First-principles data

crystal, space group, system, method, E_strained − E_unstrained [meV atom⁻¹], mean in-plane stress σ∥ (positive = tensile) [GPa]
hcp cobalt metal, "P63/mmc, No. 194", "(0001) biaxial strain, ε∥ = +2.4%, ε⊥ = 0", MEAM (force field), 17.03, 9.674